Computed values

oxygen vacancy defect in a monoclinic-phase ZrO2(010) capacitor with top and bottom TiN(001) electrodes and 5.5 more oxygen atoms per nm², 4.6 Å from the electrode's outer plane at interface 2, in the monoclinic ZrO2, at a site bonded to 4 Zr, 9.2×10¹³ per cm² by HSE (remark: one site in one model; only metastable here) => charge state at the electrode Fermi level 1 e, defect-to-electrode electron transfer (Bader charge analysis) 0.39, nearest Zr-Zr distance spanning the vacancy 3.44 Å
oxygen vacancy in TaN(001)/a-Al2O3/TaN(001) stack with 4.8 extra O atoms per nm², 5.7 Å from the electrode's outer plane at interface 2, in the amorphous Al2O3, at a site bonded to 3 Al, 8.0×10¹³ per cm² by LAK (remark: one site in one model) => charge state at the electrode Fermi level 0.00 e
vacancy on an O site in a stack of m-HfO2(010) with TiN(001) electrodes on both sides, 9.9 Å from the electrode's outer plane at interface 2, in the monoclinic HfO2, at a site bonded to 3 Hf, 9.4×10¹³ per cm² by LAK (remark: one site in one model) => charge state at the electrode Fermi level 0.00 e, defect-to-electrode electron transfer (Bader charge analysis) -0.01
an O vacancy in a stack of amorphous SiO2 between TaN(001) electrodes with 4.0 more O per nm², 9.9 Å from the electrode's outer plane at interface 2, in the amorphous SiO2, at a site bonded to 2 Si, 8.0×10¹³ per cm² by HSE (remark: one site in one model) => charge state at the electrode Fermi level 0.00 e, defect-to-electrode electron transfer (Bader charge analysis) 0.02, nearest Si-Si distance spanning the vacancy 2.44 Å